{"compound": "RuCo3Si4", "space_group": "R3", "system": "ε_biax = +1.5% in the (10-10) plane", "method": "PBEsol", "net magnetic moment [μB/atom]": 0.1}
{"compound": "LaGdO3", "space_group": "P3m1", "system": "+1% biaxial strain in the (0001) plane", "method": "PBE", "strain normal to the (0001) plane [%]": -1.157}
{"compound": "Zr3S4Se2", "space_group": "P-3m1", "method": "optB88-vdW", "formation energy [eV/atom]": -1.7}
{"compound": "SrPbRu2O6", "space_group": "I-42m", "method": "MACE-MPA-0 (machine-learned potential)", "remark": "without LO-TO splitting", "highest zone-center phonon frequency [cm-1]": 557}
{"compound": "ScIn2AlO6", "space_group": "Cm", "system": "[100] axis strained uniaxially by +0.5%", "method": "MACE-MPA-0 (machine-learned potential)", "volume [Å³/atom]": 13}
{"compound": "Li6CoMnN4", "space_group": "I222", "system": "ε_biax = +0.75% in the (001) plane", "method": "PET-OMat-S (machine-learned potential)", "volume [Å³/atom]": 9}
{"compound": "LiPd2Sb", "space_group": "Fm-3m", "method": "PW91", "density of states within about 0.2 eV of the Fermi level [states/eV per atom]": 0.419, "mean Fermi velocity [10⁵ m/s]": 7.748}
{"compound": "TaWCo6", "space_group": "P4/mmm", "method": "SCAN", "remark": "doubtful", "net magnetic moment [μB/atom]": 0.3}
{"compound": "HfZrGe2O8", "space_group": "I-4", "method": "PBEsol", "density [g/cm³]": 7.293, "mean distance to the nearest neighbour [Å]": 1.838, "lattice constant a [Å]": 4.855, "lattice constant c [Å]": 10.49, "mean distance from the Ge site to its 4 nearest neighbours [Å]": 1.780}
{"compound": "LaSb3O9", "space_group": "C2221", "method": "SevenNet-l3i5 (machine-learned potential)", "formation energy [eV/atom]": -1.5}
{"compound": "Cd3SSeTe", "space_group": "P3m1", "method": "PET-OMat-S (machine-learned potential)", "bulk modulus [GPa]": 42}
{"compound": "Sc3AlN4", "space_group": "P4/mmm", "system": "[110] axis strained uniaxially by -2.4%", "method": "PET-OMAD-S+D3(BJ) (machine-learned potential)", "volume [Å³/atom]": 10}
{"compound": "CuAu-ordered GaAlAs2", "method": "PBEsol+D3(BJ)", "volume [Å³/atom]": 22}
{"compound": "Cd2SnZnO4", "space_group": "P4mm", "method": "HSE06", "remark": "doubtful: the step to a band edge, which was taken from another method's bands, may not hold here", "calculated band gap [eV]": 0.7}
{"compound": "ScGaN2", "space_group": "P4/mmm", "method": "MACE-MPA-0 (machine-learned potential)", "bulk modulus [GPa]": 192}
{"compound": "magnesium antimonide", "space_group": "P-3m1", "system": "keeping the Mg3Bi2 lattice", "method": "r2SCANh", "calculated smallest direct gap [eV]": 1.854}